Computed values

vacancy-compensated Sc-doped Pca2₁ ZrO2, Sc on 12.5% of cation sites and vacancies on 3.12% of O sites (clamped to the polar phase's (001) plane at 0% biaxial strain, in its own lowest orientation, one quasi-random Zr28Sc4O62 cell) was studied in r2SCAN+rVV10, where its effective coordination number of Sc equals 6.2, its mean bond distance of Sc to its bonded neighbours equals 2.136 Å, its effective coordination number of Zr equals 6.6, its mean bond distance of Zr to its bonded neighbours equals 2.139 Å, its effective coordination number of O equals 3.4 and its mean bond distance of O to its bonded neighbours equals 2.140 Å.